Crystal  Space group  Theory  Result
RbPrHP3O10  P-1  DFT (r2SCAN)  11 component of the elastic stiffness tensor in Voigt notation 110 GPa; 12 component of the elastic stiffness tensor in Voigt notation 22.6 GPa; 13 component of the elastic stiffness tensor in Voigt notation 25.4 GPa; 22 component of the elastic stiffness tensor in Voigt notation 52.0 GPa; 23 component of the elastic stiffness tensor in Voigt notation 23.2 GPa; 33 component of the elastic stiffness tensor in Voigt notation 75.9 GPa
LiCaPdF6  P4_2nm  r2SCAN shifted to the HSE06 gap  calculated energy difference ΔE (absorption onset minus band gap) 0.08 eV; direct absorption onset at α = 10 μm⁻¹ 5.81 eV; direct absorption coefficient at 589 nm 0.00 per μm; ideal solar cell efficiency for a 0.5 μm thick absorber with direct absorption only 3.4 %